Relaxed structures from a DFT study of the etch step (*NH)(*O)SiF2 + HCl(g) → (*NH)SiClF2 + *OH (HCl breaking the Si-O back bond; once the site has reacted with 1 HF) on amorphous Si2N2O with 1.7 NH2, 3.4 OH and 3.4 NH per nm²

They can include metastable forms, forms that only their symmetry keeps from distorting, and reference structures, such as a clean host or a free molecule. Many lattices were held, and may come from another functional. Learned potentials proposed many of the starting structures, and made any amorphous part.

A slab (1 Cl, 2 F, 25 H, 38 N, 17 O and 35 Si atoms), relaxed in r2SCAN+rVV10 with the first 43 atoms held:
118
Lattice="10.922 0 0 0.0679 10.7905 0 0 0 27.5" pbc="T T F"
H 0.708 9.594 6
H 10.115 7.177 6.79
N 0.896 10.101 6.853
H 7.609 5.787 6.981
H 4.85 7.588 7.139
H 3.106 3.447 7.18
H 0.412 4.178 7.151
H 6.426 8.573 7.28
H 3.903 5.499 7.486
H 7.761 3.693 7.649
O 9.733 1.228 7.785
H 4.053 0.94 7.923
N 7.094 8.241 7.956
Si 10.594 10.637 7.956
N 2.712 3.195 8.079
Si 4.576 6.609 8.206
Si 7.427 6.565 8.23
Si 10.137 7.73 8.165
N 9.49 9.339 8.226
N 7.232 0.273 8.261
Si 1.631 9.395 8.302
H 3.095 9.39 8.338
N 7.762 3.069 8.437
Si 1.142 3.917 8.402
H 6.286 0.528 8.525
Si 8.35 1.501 8.583
N 0.922 7.84 8.628
Si 3.59 1.934 8.909
Si 7.85 9.495 8.861
N 6.018 6.035 9.082
N 8.939 6.819 9.06
N 0.775 10.541 9.269
N 3.588 7.161 9.469
O 0.424 2.97 9.571
N 1.164 5.246 9.554
Si 1.85 6.815 9.665
O 4.874 2.335 9.835
O 2.588 1.441 10.069
Si 8.107 3.356 10.133
N 8.503 1.684 10.305
N 9.365 4.446 10.44
Si 9.002 6.091 10.548
Si 0.161 4.258 10.594
Si 1.463 0.434 10.607
N 7.648 9.663 10.608
Si 6.159 5.463 10.724
N 6.684 3.83 10.955
Si 3.836 7.171 11.18
Si 7.758 0.546 11.26
Si 5.534 2.594 11.317
O 10.343 6.597 11.291
N 2.102 7.25 11.343
O 2.456 10.026 11.257
N 7.516 6.318 11.375
O 4.796 5.889 11.495
N 0.442 1.033 11.895
N 6.268 1.131 11.985
O 4.416 8.368 12.108
Si 1.817 8.776 12.063
N 0.145 9.108 12.092
O 4.571 3.437 12.312
N 0.452 3.996 12.33
Si 7.967 9.203 12.307
N 8.802 10.722 12.527
Si 10.43 7.64 12.551
Si 10.467 10.613 12.694
Si 0.9 2.386 12.87
Si 7.994 6.411 13.012
N 8.83 7.905 12.961
N 2.511 2.2 13.306
N 6.644 9.303 13.4
Si 5.948 0.162 13.451
Si 10.732 5.083 13.604
Si 4.016 8.95 13.633
Si 3.688 3.388 13.673
N 8.989 5.138 13.672
N 0.373 6.713 13.679
N 2.344 8.644 13.693
N 4.347 10.643 13.725
O 0.091 2.161 14.307
O 3.08 4.74 14.321
N 6.898 6.421 14.308
O 10.708 10.501 14.326
Si 3.316 1.103 14.388
O 6.694 0.911 14.719
Si 1.44 7.605 14.74
Si 6.461 8.076 14.697
N 4.506 2.344 14.773
O 6.889 3.664 14.882
N 4.792 8.173 14.928
Si 7.779 5.022 14.959
N 0.401 4.577 15.226
Si 0.426 0.853 15.252
H 0.231 3.573 15.344
Si 6.101 2.3 15.364
H 4.228 7.467 15.403
H 10.868 9.087 15.416
N 2.095 0.56 15.455
Si 2.146 4.889 15.825
N 2.38 6.624 15.762
O 0.542 8.441 15.826
H 10.69 5.031 15.903
H 5.039 5.411 15.927
O 7.409 8.444 15.982
H 2.365 10.571 16.072
F 2.508 3.345 16.198
H 7.498 9.385 16.162
N 8.491 5.2 16.492
H 9.672 1.048 16.716
O 10.631 0.983 16.694
H 2.212 6.973 16.703
H 8.591 6.149 16.837
N 6.402 2.161 17.041
H 8.19 4.584 17.236
Cl 5.055 5.421 17.216
F 1.673 5.056 17.415
H 6.176 1.271 17.467
H 6.037 2.901 17.626

A slab (1 Cl, 2 F, 25 H, 38 N, 17 O and 35 Si atoms), relaxed in r2SCAN+rVV10 with the first 43 atoms held:
118
Lattice="10.922 0 0 0.0679 10.7905 0 0 0 27.5" pbc="T T F"
H 0.708 9.594 6
H 10.115 7.177 6.79
N 0.896 10.101 6.853
H 7.609 5.787 6.981
H 4.85 7.588 7.139
H 3.106 3.447 7.18
H 0.412 4.178 7.151
H 6.426 8.573 7.28
H 3.903 5.499 7.486
H 7.761 3.693 7.649
O 9.733 1.228 7.785
H 4.053 0.94 7.923
N 7.094 8.241 7.956
Si 10.594 10.637 7.956
N 2.712 3.195 8.079
Si 4.576 6.609 8.206
Si 7.427 6.565 8.23
Si 10.137 7.73 8.165
N 9.49 9.339 8.226
N 7.232 0.273 8.261
Si 1.631 9.395 8.302
H 3.095 9.39 8.338
N 7.762 3.069 8.437
Si 1.142 3.917 8.402
H 6.286 0.528 8.525
Si 8.35 1.501 8.583
N 0.922 7.84 8.628
Si 3.59 1.934 8.909
Si 7.85 9.495 8.861
N 6.018 6.035 9.082
N 8.939 6.819 9.06
N 0.775 10.541 9.269
N 3.588 7.161 9.469
O 0.424 2.97 9.571
N 1.164 5.246 9.554
Si 1.85 6.815 9.665
O 4.874 2.335 9.835
O 2.588 1.441 10.069
Si 8.107 3.356 10.133
N 8.503 1.684 10.305
N 9.365 4.446 10.44
Si 9.002 6.091 10.548
Si 0.161 4.258 10.594
Si 1.468 0.427 10.621
N 7.651 9.67 10.607
Si 6.153 5.452 10.711
N 6.692 3.826 10.953
Si 3.827 7.152 11.202
Si 7.768 0.546 11.261
Si 5.574 2.555 11.283
N 7.5 6.332 11.335
O 10.332 6.611 11.299
O 2.439 10.014 11.309
N 2.092 7.238 11.353
O 4.792 5.869 11.483
N 0.459 1.043 11.922
N 6.277 1.112 11.979
Si 1.817 8.745 12.115
N 0.15 9.103 12.146
O 4.565 3.319 12.241
O 4.37 8.329 12.193
Si 7.949 9.231 12.31
N 0.389 4.02 12.36
N 8.811 10.733 12.529
Si 10.395 7.643 12.568
Si 10.471 10.621 12.711
Si 0.869 2.426 12.889
N 8.795 7.925 12.947
Si 7.934 6.451 12.971
N 2.469 2.317 13.368
N 6.621 9.349 13.394
Si 5.9 0.186 13.458
Si 3.758 3.418 13.62
Si 10.59 5.089 13.628
N 8.865 5.159 13.638
N 0.286 6.695 13.721
Si 3.972 8.958 13.712
N 4.28 10.677 13.733
N 2.313 8.57 13.779
O 3.504 4.956 13.995
N 6.806 6.492 14.223
O 0.046 2.187 14.32
O 10.69 10.528 14.349
Si 3.27 1.165 14.413
O 6.601 0.95 14.744
O 6.822 3.659 14.744
Si 6.461 8.134 14.693
N 4.426 2.402 14.835
H 3.943 5.209 14.846
Si 1.325 7.573 14.811
Si 7.582 5.073 14.899
N 4.807 8.292 15.03
Si 0.381 0.887 15.277
H 10.873 3.53 15.329
Si 6.04 2.363 15.376
N 10.892 4.566 15.355
H 10.784 9.119 15.39
N 2.052 0.64 15.497
H 4.477 7.478 15.547
O 0.411 8.455 15.835
H 9.97 4.841 15.86
N 2.05 6.439 15.868
O 7.488 8.416 15.937
H 2.342 10.682 16.146
H 2.988 6.542 16.268
H 7.489 9.315 16.279
Si 1.317 5.051 16.418
N 8.378 5.223 16.419
F 2.214 3.761 16.498
H 9.616 1.047 16.741
O 10.578 1.046 16.711
Cl 4.947 5.52 16.722
H 8.401 6.182 16.762
N 6.376 2.353 17.047
H 8.002 4.632 17.155
H 5.96 3.144 17.533
H 6.167 1.507 17.561
F 0.625 5.169 17.832

A slab (1 Cl, 2 F, 25 H, 38 N, 17 O and 35 Si atoms), relaxed in r2SCAN+rVV10 with the first 43 atoms held:
118
Lattice="10.922 0 0 0.0679 10.7905 0 0 0 27.5" pbc="T T F"
H 0.708 9.594 6
H 10.115 7.177 6.79
N 0.896 10.101 6.853
H 7.609 5.787 6.981
H 4.85 7.588 7.139
H 3.106 3.447 7.18
H 0.412 4.178 7.151
H 6.426 8.573 7.28
H 3.903 5.499 7.486
H 7.761 3.693 7.649
O 9.733 1.228 7.785
H 4.053 0.94 7.923
N 7.094 8.241 7.956
Si 10.594 10.637 7.956
N 2.712 3.195 8.079
Si 4.576 6.609 8.206
Si 7.427 6.565 8.23
Si 10.137 7.73 8.165
N 9.49 9.339 8.226
N 7.232 0.273 8.261
Si 1.631 9.395 8.302
H 3.095 9.39 8.338
N 7.762 3.069 8.437
Si 1.142 3.917 8.402
H 6.286 0.528 8.525
Si 8.35 1.501 8.583
N 0.922 7.84 8.628
Si 3.59 1.934 8.909
Si 7.85 9.495 8.861
N 6.018 6.035 9.082
N 8.939 6.819 9.06
N 0.775 10.541 9.269
N 3.588 7.161 9.469
O 0.424 2.97 9.571
N 1.164 5.246 9.554
Si 1.85 6.815 9.665
O 4.874 2.335 9.835
O 2.588 1.441 10.069
Si 8.107 3.356 10.133
N 8.503 1.684 10.305
N 9.365 4.446 10.44
Si 9.002 6.091 10.548
Si 0.161 4.258 10.594
Si 1.459 0.437 10.62
N 7.657 9.667 10.612
Si 6.157 5.456 10.715
N 6.693 3.827 10.951
Si 3.828 7.164 11.196
Si 7.773 0.544 11.263
Si 5.576 2.558 11.281
O 10.33 6.624 11.285
N 2.093 7.248 11.347
O 2.436 10.027 11.304
N 7.508 6.322 11.358
O 4.801 5.888 11.483
N 0.445 1.046 11.916
N 6.277 1.112 11.977
Si 1.803 8.757 12.095
N 0.136 9.11 12.132
O 4.58 3.328 12.244
O 4.378 8.362 12.16
Si 7.954 9.228 12.317
N 0.392 4.024 12.358
N 8.808 10.734 12.54
Si 10.392 7.645 12.558
Si 10.471 10.625 12.72
Si 0.856 2.429 12.888
Si 7.946 6.434 12.998
N 8.794 7.92 12.962
N 2.465 2.297 13.341
N 6.627 9.361 13.41
Si 5.909 0.201 13.46
Si 3.718 3.438 13.586
Si 10.638 5.075 13.675
N 8.894 5.158 13.693
N 0.299 6.704 13.697
N 2.309 8.59 13.749
Si 3.967 8.974 13.678
O 3.436 5 13.777
N 4.298 10.683 13.772
O 0.034 2.202 14.312
N 6.823 6.489 14.268
Si 3.263 1.183 14.416
O 10.703 10.523 14.358
H 3.045 5.431 14.573
O 6.602 0.99 14.736
Si 6.45 8.137 14.687
N 4.407 2.452 14.825
Si 1.343 7.559 14.769
O 6.794 3.717 14.858
Si 7.641 5.091 14.958
N 4.769 8.201 14.974
H 4.406 7.279 15.191
Si 0.377 0.915 15.271
Si 6.012 2.38 15.387
N 0.126 4.666 15.378
N 2.048 0.643 15.489
H 10.923 3.663 15.512
H 10.884 9.114 15.47
N 2.219 6.421 15.735
H 10.247 5.082 15.886
O 0.506 8.418 15.873
O 7.405 8.478 15.973
H 2.329 10.666 16.119
F 2.124 3.554 16.249
H 7.51 9.412 16.177
H 2.892 6.899 16.333
N 8.235 5.311 16.527
O 10.579 1.048 16.711
H 9.619 1.098 16.737
Si 1.682 5.043 16.652
H 8.33 6.25 16.895
N 6.296 2.28 17.068
H 8.05 4.632 17.251
H 6.116 1.386 17.508
H 5.856 2.999 17.632
F 0.551 5.162 17.772
Cl 3.334 5.214 18.05

A slab (1 Cl, 2 F, 25 H, 38 N, 17 O and 35 Si atoms), relaxed in r2SCAN+rVV10 with the first 43 atoms held:
118
Lattice="10.922 0 0 0.0679 10.7905 0 0 0 27.5" pbc="T T F"
H 0.708 9.594 6
H 10.115 7.177 6.79
N 0.896 10.101 6.853
H 7.609 5.787 6.981
H 4.85 7.588 7.139
H 3.106 3.447 7.18
H 0.412 4.178 7.151
H 6.426 8.573 7.28
H 3.903 5.499 7.486
H 7.761 3.693 7.649
O 9.733 1.228 7.785
H 4.053 0.94 7.923
N 7.094 8.241 7.956
Si 10.594 10.637 7.956
N 2.712 3.195 8.079
Si 4.576 6.609 8.206
Si 7.427 6.565 8.23
Si 10.137 7.73 8.165
N 9.49 9.339 8.226
N 7.232 0.273 8.261
Si 1.631 9.395 8.302
H 3.095 9.39 8.338
N 7.762 3.069 8.437
Si 1.142 3.917 8.402
H 6.286 0.528 8.525
Si 8.35 1.501 8.583
N 0.922 7.84 8.628
Si 3.59 1.934 8.909
Si 7.85 9.495 8.861
N 6.018 6.035 9.082
N 8.939 6.819 9.06
N 0.775 10.541 9.269
N 3.588 7.161 9.469
O 0.424 2.97 9.571
N 1.164 5.246 9.554
Si 1.85 6.815 9.665
O 4.874 2.335 9.835
O 2.588 1.441 10.069
Si 8.107 3.356 10.133
N 8.503 1.684 10.305
N 9.365 4.446 10.44
Si 9.002 6.091 10.548
Si 0.161 4.258 10.594
Si 1.465 0.429 10.611
N 7.656 9.668 10.61
Si 6.16 5.463 10.72
N 6.69 3.831 10.952
Si 3.834 7.161 11.188
Si 7.774 0.543 11.262
Si 5.571 2.569 11.285
O 10.334 6.607 11.298
O 2.448 10.011 11.271
N 7.508 6.331 11.358
N 2.102 7.237 11.351
O 4.79 5.872 11.491
N 0.454 1.024 11.904
N 6.276 1.121 11.976
Si 1.805 8.756 12.074
N 0.139 9.088 12.106
O 4.402 8.344 12.152
O 4.577 3.365 12.265
N 0.397 4.01 12.338
Si 7.96 9.216 12.313
N 8.81 10.728 12.538
Si 10.413 7.621 12.578
Si 10.475 10.6 12.699
Si 0.839 2.418 12.871
Si 7.96 6.433 13.002
N 8.811 7.918 12.967
N 2.452 2.275 13.346
Si 5.909 0.18 13.442
N 6.623 9.339 13.392
Si 3.72 3.369 13.607
Si 10.653 5.039 13.711
N 8.904 5.158 13.682
N 0.334 6.696 13.731
N 2.324 8.619 13.724
Si 3.989 8.975 13.654
N 4.284 10.688 13.696
O 3.367 4.858 14.147
O 10.919 2.138 14.267
N 6.827 6.478 14.26
O 10.721 10.453 14.334
Si 3.257 1.137 14.391
O 6.589 0.947 14.732
O 6.8 3.674 14.747
Si 6.457 8.12 14.695
N 4.405 2.39 14.842
Si 1.401 7.584 14.768
Si 7.638 5.06 14.936
N 4.802 8.306 14.986
Si 0.343 0.871 15.232
N 0.317 4.527 15.229
Si 6.044 2.362 15.359
N 2.036 0.623 15.497
H 10.813 9.007 15.532
H 0.077 3.631 15.612
H 4.292 7.672 15.587
Si 3.235 5.231 15.717
H 0.223 5.246 15.935
N 2.383 6.673 15.852
O 0.559 8.415 15.905
O 7.433 8.454 15.97
H 2.262 10.516 15.954
F 4.703 5.436 16.305
H 7.4 9.368 16.271
N 8.04 5.249 16.559
O 10.552 1.011 16.677
H 9.592 1.091 16.696
F 2.683 4.09 16.662
H 2.199 6.978 16.803
H 8.373 6.138 16.901
N 6.388 2.347 17.028
H 8.268 4.473 17.16
H 2.718 1.332 17.305
H 6.209 3.233 17.49
H 5.939 1.622 17.575
Cl 3.3 1.186 18.461

A slab (1 Cl, 2 F, 25 H, 38 N, 17 O and 35 Si atoms), relaxed in r2SCAN+rVV10 with the first 43 atoms held:
118
Lattice="10.922 0 0 0.0679 10.7905 0 0 0 27.5" pbc="T T F"
H 0.708 9.594 6
H 10.115 7.177 6.79
N 0.896 10.101 6.853
H 7.609 5.787 6.981
H 4.85 7.588 7.139
H 3.106 3.447 7.18
H 0.412 4.178 7.151
H 6.426 8.573 7.28
H 3.903 5.499 7.486
H 7.761 3.693 7.649
O 9.733 1.228 7.785
H 4.053 0.94 7.923
N 7.094 8.241 7.956
Si 10.594 10.637 7.956
N 2.712 3.195 8.079
Si 4.576 6.609 8.206
Si 7.427 6.565 8.23
Si 10.137 7.73 8.165
N 9.49 9.339 8.226
N 7.232 0.273 8.261
Si 1.631 9.395 8.302
H 3.095 9.39 8.338
N 7.762 3.069 8.437
Si 1.142 3.917 8.402
H 6.286 0.528 8.525
Si 8.35 1.501 8.583
N 0.922 7.84 8.628
Si 3.59 1.934 8.909
Si 7.85 9.495 8.861
N 6.018 6.035 9.082
N 8.939 6.819 9.06
N 0.775 10.541 9.269
N 3.588 7.161 9.469
O 0.424 2.97 9.571
N 1.164 5.246 9.554
Si 1.85 6.815 9.665
O 4.874 2.335 9.835
O 2.588 1.441 10.069
Si 8.107 3.356 10.133
N 8.503 1.684 10.305
N 9.365 4.446 10.44
Si 9.002 6.091 10.548
Si 0.161 4.258 10.594
Si 1.465 0.43 10.61
N 7.656 9.664 10.609
Si 6.16 5.462 10.72
N 6.688 3.829 10.952
Si 3.835 7.16 11.187
Si 7.771 0.541 11.258
Si 5.571 2.567 11.287
O 10.333 6.603 11.301
O 2.447 10.012 11.269
N 7.51 6.327 11.358
N 2.103 7.236 11.351
O 4.788 5.869 11.489
N 0.452 1.024 11.903
N 6.273 1.114 11.965
O 4.403 8.347 12.148
Si 1.803 8.757 12.07
N 0.137 9.086 12.096
O 4.586 3.354 12.284
N 0.393 4.01 12.341
Si 7.957 9.217 12.314
N 8.807 10.729 12.534
Si 10.412 7.621 12.578
Si 10.471 10.598 12.689
Si 0.834 2.417 12.875
Si 7.958 6.435 13.003
N 8.81 7.919 12.969
N 2.447 2.276 13.346
Si 5.914 0.187 13.441
N 6.621 9.341 13.396
Si 3.712 3.372 13.617
Si 3.989 8.984 13.647
Si 10.661 5.042 13.718
N 8.91 5.172 13.705
N 0.338 6.7 13.73
N 2.323 8.627 13.719
N 4.287 10.696 13.693
O 3.373 4.865 14.15
N 6.807 6.469 14.238
O 10.916 2.128 14.272
O 10.717 10.442 14.324
Si 3.25 1.136 14.39
O 6.593 0.983 14.709
O 6.796 3.658 14.731
Si 6.446 8.108 14.689
Si 1.404 7.592 14.766
N 4.374 2.395 14.87
Si 7.631 5.044 14.928
N 4.794 8.313 14.982
Si 0.341 0.853 15.225
N 0.332 4.52 15.231
Si 6.007 2.374 15.37
N 2.033 0.611 15.495
H 10.802 9 15.528
H 0.027 3.644 15.618
H 4.277 7.691 15.588
Si 3.258 5.255 15.717
H 0.237 5.243 15.933
N 2.386 6.685 15.851
O 0.559 8.421 15.903
H 2.255 10.492 15.93
O 7.409 8.428 15.979
F 4.732 5.493 16.279
H 7.283 9.306 16.353
N 8.102 5.148 16.55
H 9.595 0.884 16.687
O 10.553 0.957 16.675
F 2.725 4.124 16.683
H 2.178 6.971 16.803
H 8.441 6.046 16.874
N 6.157 2.419 17.054
H 7.437 4.768 17.213
H 2.605 1.312 17.275
H 7.044 2.357 17.529
H 5.392 2.099 17.635
Cl 3.126 1.278 18.474

A slab (1 Cl, 2 F, 25 H, 38 N, 17 O and 35 Si atoms), relaxed in r2SCAN+rVV10 with the first 43 atoms held:
118
Lattice="10.922 0 0 0.0679 10.7905 0 0 0 27.5" pbc="T T F"
H 0.708 9.594 6
H 10.115 7.177 6.79
N 0.896 10.101 6.853
H 7.609 5.787 6.981
H 4.85 7.588 7.139
H 3.106 3.447 7.18
H 0.412 4.178 7.151
H 6.426 8.573 7.28
H 3.903 5.499 7.486
H 7.761 3.693 7.649
O 9.733 1.228 7.785
H 4.053 0.94 7.923
N 7.094 8.241 7.956
Si 10.594 10.637 7.956
N 2.712 3.195 8.079
Si 4.576 6.609 8.206
Si 7.427 6.565 8.23
Si 10.137 7.73 8.165
N 9.49 9.339 8.226
N 7.232 0.273 8.261
Si 1.631 9.395 8.302
H 3.095 9.39 8.338
N 7.762 3.069 8.437
Si 1.142 3.917 8.402
H 6.286 0.528 8.525
Si 8.35 1.501 8.583
N 0.922 7.84 8.628
Si 3.59 1.934 8.909
Si 7.85 9.495 8.861
N 6.018 6.035 9.082
N 8.939 6.819 9.06
N 0.775 10.541 9.269
N 3.588 7.161 9.469
O 0.424 2.97 9.571
N 1.164 5.246 9.554
Si 1.85 6.815 9.665
O 4.874 2.335 9.835
O 2.588 1.441 10.069
Si 8.107 3.356 10.133
N 8.503 1.684 10.305
N 9.365 4.446 10.44
Si 9.002 6.091 10.548
Si 0.161 4.258 10.594
Si 1.464 0.429 10.613
N 7.658 9.665 10.611
Si 6.157 5.462 10.718
N 6.69 3.831 10.953
Si 3.833 7.166 11.191
Si 7.775 0.542 11.262
Si 5.572 2.567 11.283
O 10.33 6.605 11.305
O 2.445 10.009 11.271
N 7.506 6.33 11.355
N 2.1 7.237 11.352
O 4.791 5.877 11.491
N 0.455 1.023 11.909
N 6.276 1.119 11.97
Si 1.801 8.756 12.077
N 0.136 9.085 12.117
O 4.396 8.348 12.161
O 4.579 3.365 12.262
N 0.392 4.009 12.342
Si 7.962 9.218 12.315
N 8.81 10.728 12.539
Si 10.411 7.617 12.587
Si 10.476 10.602 12.708
Si 0.841 2.416 12.878
Si 7.953 6.433 12.995
N 8.806 7.915 12.973
Si 5.906 0.188 13.44
N 2.454 2.277 13.352
N 6.622 9.343 13.393
Si 3.725 3.369 13.606
Si 10.653 5.033 13.721
N 8.895 5.157 13.689
N 0.33 6.69 13.741
N 2.32 8.619 13.725
Si 3.98 8.991 13.66
N 4.283 10.701 13.705
O 3.368 4.867 14.126
N 6.807 6.476 14.246
O 10.915 2.137 14.269
O 10.715 10.458 14.344
Si 3.254 1.15 14.417
O 6.603 0.959 14.716
Si 6.45 8.125 14.685
N 4.417 2.403 14.845
Si 1.399 7.592 14.773
O 6.809 3.692 14.87
Si 7.634 5.083 14.931
N 4.801 8.324 14.993
Si 0.349 0.875 15.245
N 0.273 4.522 15.246
Si 6.042 2.342 15.401
N 2.03 0.655 15.504
H 10.84 9.041 15.52
H 0.194 3.604 15.636
H 4.294 7.702 15.606
Si 3.284 5.261 15.692
N 2.384 6.673 15.848
H 0.432 5.239 15.936
O 0.542 8.409 15.906
O 7.442 8.411 15.962
F 4.763 5.499 16.222
H 2.311 10.722 16.183
H 7.448 9.316 16.289
N 8.103 5.398 16.568
O 10.54 1.012 16.682
H 9.579 1.073 16.69
F 2.742 4.129 16.65
H 8.428 6.356 16.691
H 2.223 6.975 16.804
H 8.808 4.765 16.934
N 6.374 2.212 17.057
H 6.062 1.386 17.549
H 6.247 3.025 17.655
H 7.057 5.277 17.782
Cl 6.338 5.11 18.944

A slab (1 Cl, 2 F, 25 H, 38 N, 17 O and 35 Si atoms), relaxed in r2SCAN+rVV10 with the first 43 atoms held:
118
Lattice="10.922 0 0 0.0679 10.7905 0 0 0 27.5" pbc="T T F"
H 0.708 9.594 6
H 10.115 7.177 6.79
N 0.896 10.101 6.853
H 7.609 5.787 6.981
H 4.85 7.588 7.139
H 3.106 3.447 7.18
H 0.412 4.178 7.151
H 6.426 8.573 7.28
H 3.903 5.499 7.486
H 7.761 3.693 7.649
O 9.733 1.228 7.785
H 4.053 0.94 7.923
N 7.094 8.241 7.956
Si 10.594 10.637 7.956
N 2.712 3.195 8.079
Si 4.576 6.609 8.206
Si 7.427 6.565 8.23
Si 10.137 7.73 8.165
N 9.49 9.339 8.226
N 7.232 0.273 8.261
Si 1.631 9.395 8.302
H 3.095 9.39 8.338
N 7.762 3.069 8.437
Si 1.142 3.917 8.402
H 6.286 0.528 8.525
Si 8.35 1.501 8.583
N 0.922 7.84 8.628
Si 3.59 1.934 8.909
Si 7.85 9.495 8.861
N 6.018 6.035 9.082
N 8.939 6.819 9.06
N 0.775 10.541 9.269
N 3.588 7.161 9.469
O 0.424 2.97 9.571
N 1.164 5.246 9.554
Si 1.85 6.815 9.665
O 4.874 2.335 9.835
O 2.588 1.441 10.069
Si 8.107 3.356 10.133
N 8.503 1.684 10.305
N 9.365 4.446 10.44
Si 9.002 6.091 10.548
Si 0.161 4.258 10.594
Si 1.464 0.432 10.614
N 7.665 9.662 10.611
Si 6.163 5.459 10.719
N 6.686 3.827 10.951
Si 3.831 7.196 11.18
Si 7.786 0.536 11.261
Si 5.584 2.543 11.278
O 10.327 6.612 11.303
N 2.104 7.242 11.349
O 2.444 10.006 11.262
N 7.507 6.326 11.36
O 4.793 5.894 11.509
N 0.471 1.026 11.918
N 6.285 1.101 11.962
Si 1.791 8.761 12.073
N 0.127 9.089 12.1
O 4.396 8.368 12.155
O 4.594 3.28 12.281
N 0.384 4.016 12.341
Si 7.959 9.222 12.321
N 8.816 10.73 12.541
Si 10.403 7.624 12.586
Si 10.482 10.603 12.712
Si 0.834 2.431 12.891
Si 7.954 6.431 13.005
N 8.799 7.918 12.975
Si 5.897 0.195 13.439
N 2.436 2.334 13.409
H 4.206 5.489 13.355
N 6.615 9.355 13.395
Si 3.739 3.396 13.63
Si 10.659 5.043 13.73
N 8.899 5.167 13.703
N 0.326 6.705 13.738
N 2.309 8.635 13.718
Si 3.967 9.014 13.66
N 4.271 10.727 13.72
O 3.579 4.989 13.907
N 6.796 6.476 14.248
O 10.88 2.116 14.258
O 10.721 10.434 14.343
Si 3.236 1.178 14.449
O 6.575 0.979 14.719
Si 6.438 8.127 14.683
O 6.778 3.702 14.784
Si 1.402 7.594 14.773
N 4.383 2.437 14.905
Si 7.632 5.078 14.952
N 4.78 8.296 14.969
Si 0.329 0.865 15.243
N 0.32 4.496 15.235
H 2.873 5.862 15.275
Si 6.03 2.378 15.379
N 2.01 0.652 15.518
H 4.255 7.613 15.505
H 10.942 3.615 15.614
H 10.824 8.992 15.612
N 2.415 6.635 15.769
O 0.581 8.39 15.944
H 0.307 5.21 15.951
O 7.421 8.448 15.956
H 7.456 9.373 16.218
H 2.283 10.688 16.167
N 7.992 5.296 16.584
O 10.499 0.997 16.671
H 9.539 1.078 16.657
H 8.375 6.18 16.89
N 6.435 2.302 17.036
H 8.306 4.525 17.155
Si 2.38 6.534 17.441
H 6.126 1.498 17.566
H 6.269 3.14 17.579
Cl 3.787 5.203 18.045
F 0.99 6.05 18.025
F 2.684 7.918 18.131

A slab (1 Cl, 2 F, 25 H, 38 N, 17 O and 35 Si atoms), relaxed in r2SCAN+rVV10 with the first 43 atoms held:
118
Lattice="10.922 0 0 0.0679 10.7905 0 0 0 27.5" pbc="T T F"
H 0.708 9.594 6
H 10.115 7.177 6.79
N 0.896 10.101 6.853
H 7.609 5.787 6.981
H 4.85 7.588 7.139
H 3.106 3.447 7.18
H 0.412 4.178 7.151
H 6.426 8.573 7.28
H 3.903 5.499 7.486
H 7.761 3.693 7.649
O 9.733 1.228 7.785
H 4.053 0.94 7.923
N 7.094 8.241 7.956
Si 10.594 10.637 7.956
N 2.712 3.195 8.079
Si 4.576 6.609 8.206
Si 7.427 6.565 8.23
Si 10.137 7.73 8.165
N 9.49 9.339 8.226
N 7.232 0.273 8.261
Si 1.631 9.395 8.302
H 3.095 9.39 8.338
N 7.762 3.069 8.437
Si 1.142 3.917 8.402
H 6.286 0.528 8.525
Si 8.35 1.501 8.583
N 0.922 7.84 8.628
Si 3.59 1.934 8.909
Si 7.85 9.495 8.861
N 6.018 6.035 9.082
N 8.939 6.819 9.06
N 0.775 10.541 9.269
N 3.588 7.161 9.469
O 0.424 2.97 9.571
N 1.164 5.246 9.554
Si 1.85 6.815 9.665
O 4.874 2.335 9.835
O 2.588 1.441 10.069
Si 8.107 3.356 10.133
N 8.503 1.684 10.305
N 9.365 4.446 10.44
Si 9.002 6.091 10.548
Si 0.161 4.258 10.594
Si 1.464 0.432 10.614
N 7.664 9.662 10.611
Si 6.163 5.46 10.72
N 6.686 3.828 10.951
Si 3.832 7.194 11.18
Si 7.784 0.536 11.261
Si 5.582 2.546 11.28
O 10.328 6.613 11.301
N 2.104 7.243 11.349
O 2.444 10.007 11.265
N 7.508 6.325 11.361
O 4.794 5.895 11.51
N 0.47 1.027 11.918
N 6.284 1.102 11.964
Si 1.793 8.761 12.075
N 0.129 9.089 12.106
O 4.395 8.37 12.154
O 4.594 3.29 12.282
N 0.386 4.017 12.337
Si 7.961 9.221 12.32
N 8.815 10.729 12.54
Si 10.405 7.623 12.586
Si 10.481 10.606 12.712
Si 0.835 2.432 12.889
Si 7.958 6.428 13.006
N 8.801 7.916 12.976
Si 5.899 0.194 13.441
N 2.438 2.333 13.405
H 4.202 5.503 13.407
N 6.617 9.354 13.396
Si 3.737 3.4 13.631
Si 10.665 5.041 13.728
N 8.905 5.164 13.704
N 0.332 6.701 13.735
N 2.312 8.631 13.721
Si 3.968 9.011 13.661
N 4.273 10.723 13.724
O 3.563 4.989 13.929
N 6.801 6.472 14.249
O 10.879 2.123 14.255
O 10.715 10.446 14.346
Si 3.238 1.178 14.447
O 6.577 0.978 14.722
Si 6.443 8.124 14.682
O 6.784 3.7 14.791
Si 1.395 7.597 14.775
N 4.385 2.437 14.901
Si 7.64 5.075 14.954
N 4.783 8.286 14.965
Si 0.329 0.876 15.244
N 0.341 4.493 15.226
Si 6.03 2.376 15.381
H 2.826 5.845 15.368
N 2.01 0.656 15.516
H 4.263 7.591 15.49
H 0.029 3.626 15.627
H 10.828 9.032 15.563
N 2.385 6.654 15.812
H 0.386 5.215 15.932
O 0.555 8.409 15.92
O 7.424 8.447 15.956
H 7.467 9.373 16.213
H 2.281 10.693 16.168
N 8.006 5.295 16.584
O 10.503 1.01 16.673
H 9.543 1.071 16.663
H 8.407 6.174 16.884
N 6.421 2.302 17.041
H 8.311 4.521 17.156
Si 2.428 6.734 17.488
H 6.098 1.502 17.569
H 6.244 3.142 17.579
F 3.632 5.834 17.981
F 2.714 8.199 17.998
Cl 0.77 6.073 18.456
